First-principles data

1. TS3 for Si–O cleavage by H$_{3}$PO$_{4}$ in the SiO$_{2}$ cluster model Si(OH)F$_{2}$-OSiH$_{3}$ in aqueous solution, 6 further explicit waters, etchant at 1 mol/L, associative path; at this point: Si-O breaks: B3LYP-D4/C-PCM Si-O bond distance (bond to the leaving group) 2.228 Å, magnitude of the unstable-mode frequency 135 cm^-1
2. Cl_O in the Mo(110)–m-HfO$_{2}$(010)–Mo(110) capacitor stack, interface 1, m-HfO$_{2}$ side, 9.9 Å from the electrode's surface plane, site bonded to 3 Hf, 9.4×10¹³ /cm²: LAK (remark: one site in one model; not checked against measurements) formation energy at the Fermi energy of the electrode, using Cl$_{2}$ and O$_{2}$ molecules as chemical potential references 5.48 eV